First-principles data

monoclinic HfO2, Li–Ca defect pair (Li(i)–Ca(Hf)), charge 0, spin 1/2, about C1 symmetry, nucleus: Hf with 7 O at 2.07 to 2.17 Å, 2.07 Å from the atom with the most spin | HSE (remark: this charge is never the stable one; the isotropic part lacks core polarization) | ¹⁷⁷Hf principal hyperfine coupling constant (smallest in magnitude) -20.4 MHz | intermediate-magnitude principal value of the ¹⁷⁷Hf hyperfine tensor -22.6 MHz | ¹⁷⁷Hf HFC principal value Aii (greatest in magnitude) -23.4 MHz